Formula; Space group; Case; Functional; Result
IrNi8Ta2; C2/m, #12; -0.75% biaxial strain in the (001) plane; r2SCAN+rVV10; density of states within about 0.4 eV of the Fermi level 0.971 states/eV per atom
Nb3Si; I-4, #82; -; optB88-vdW; density of states within about 0.4 eV of the Fermi level 0.836 states/eV per atom
Mg4Ta2Ni3Pd3; P4/mmm; -; r2SCAN; density of states within about 0.4 eV of the Fermi level 0.513 states/eV per atom
MnFe3Ni8; Fmmm; +4.5% shear strain between [001] and [010]; r2SCAN; "density of states within about 0.4 eV of the Fermi level 0.655 states/eV per atom; spin polarisation near the Fermi level -56.18 %; largest spin moment on one atom 3.625 μB; energy relative to the unstrained cell 9.082 meV/atom; shear stress 5.768 GPa"